Computed values

Task: estimate the r²SCAN+rVV10 shifted to the HSE06 gap result for LiKSbBr6 (#149).
Answer: calculated onset above band gap 0.15 eV, onset of direct absorption at 10 per μm 0.81 eV, direct absorption at 589 nm 3.9 per μm and efficiency of an ideal solar cell 0.5 μm thick by direct absorption 8.3 %

Q: What does r²SCAN shifted to the HSE06 gap give for MnCu6Y4S10 (#2)?
A: The calculated onset above band gap is 0.17 eV, the onset of direct absorption at 10 per μm is 2.89 eV, the direct absorption at 589 nm is 0.00 per μm and the efficiency of an ideal solar cell 0.5 μm thick by direct absorption is 10.4 %.

Task: estimate the r²SCAN shifted to the HSE06 gap result for AgCd2PaO6 (C2/m).
Answer: calculated onset above band gap 0.11 eV, onset of direct absorption at 10 per μm 2.88 eV, direct absorption at 589 nm 0.00 per μm and efficiency of an ideal solar cell 0.5 μm thick by direct absorption 7.9 %

Task: estimate the r²SCAN+rVV10 shifted to the HSE06 gap result for Rb2TcI2Br4 (C2/m).
Answer: calculated onset above band gap 0.23 eV, onset of direct absorption at 10 per μm 2.63 eV, direct absorption at 589 nm 0.00 per μm and efficiency of an ideal solar cell 0.5 μm thick by direct absorption 11.0 %

Task: estimate the r²SCAN+U+rVV10 shifted to the HSE06 gap result for CsCo4Cl8 (P3).
Answer: calculated onset above band gap 0.00 eV, onset of direct absorption at 10 per μm 0.73 eV, direct absorption at 589 nm 0.00 per μm and efficiency of an ideal solar cell 0.5 μm thick by direct absorption 11.3 %

Q: What does r²SCAN shifted to the HSE06 gap give for Sn2BaO3 (#63)?
A: The calculated onset above band gap is 0.19 eV, the onset of direct absorption at 10 per μm is 2.65 eV, the direct absorption at 589 nm is 4.2 per μm and the efficiency of an ideal solar cell 0.5 μm thick by direct absorption is 25.9 %.

Q: What does r²SCAN shifted to the HSE06 gap give for TlCdO(AsO4) (C2/c)?
A: The calculated onset above band gap is 0.84 eV, the onset of direct absorption at 10 per μm is 4.19 eV, the direct absorption at 589 nm is 0.00 per μm and the efficiency of an ideal solar cell 0.5 μm thick by direct absorption is 2.7 %.

Q: What does r²SCAN shifted to the HSE06 gap give for TaAm2AlO6 (#87)?
A: The calculated onset above band gap is 0.00 eV, the onset of direct absorption at 10 per μm is 1.56 eV, the direct absorption at 589 nm is 36 per μm and the efficiency of an ideal solar cell 0.5 μm thick by direct absorption is 33.1 %.

Task: estimate the r²SCAN shifted to the HSE06 gap result for BaHfS3 (R-3c).
Answer: calculated onset above band gap 0.10 eV, onset of direct absorption at 10 per μm 2.44 eV, direct absorption at 589 nm 1.1 per μm and efficiency of an ideal solar cell 0.5 μm thick by direct absorption 20.0 %

Q: What does r²SCAN+rVV10 shifted to the HSE06 gap give for BiSnSr2P (#11)?
A: The calculated onset above band gap is 0.43 eV, the onset of direct absorption at 10 per μm is 1.69 eV, the direct absorption at 589 nm is 34 per μm and the efficiency of an ideal solar cell 0.5 μm thick by direct absorption is 13.6 %.

Q: What does r²SCAN+rVV10 shifted to the HSE06 gap give for Bi3Sr6Sb (#14)?
A: The calculated onset above band gap is 0.17 eV, the onset of direct absorption at 10 per μm is 1.80 eV, the direct absorption at 589 nm is 21 per μm and the efficiency of an ideal solar cell 0.5 μm thick by direct absorption is 25.2 %.

Task: estimate the r²SCAN+rVV10 shifted to the HSE06 gap result for NaRb5O2Se (#123).
Answer: calculated onset above band gap 0.07 eV, onset of direct absorption at 10 per μm 3.26 eV, direct absorption at 589 nm 4.8 per μm and efficiency of an ideal solar cell 0.5 μm thick by direct absorption 25.6 %